Calculated properties

According to r²SCAN+U, scaled to measurement, scheelite-type strontium tungstate has a Mn²⁺ luminescence energy from r2SCAN+U of 2.31 eV.